Computed values

## Cu2Mg Laves phase(100)
DFT (PBE) results
surface energy: 1.29 J/m2

## Sn2Ir2La(001) [P4/nmm, tetragonal]
DFT (PBE) results
surface energy: 1.18 J/m2

## CsSiN2H [Cm, monoclinic]
r2SCAN+rVV10 results
net spin moment: 0.00 μB/atom

## PbNi2Nd4Sb3 [Amm2, orthorhombic]
r2SCAN meta-GGA results
crystallographic density Dx: 7.77 g/cm³
decomposition energy (negative if stable): 38 meV/atom
DOS(EF): 0.31 per eV per atom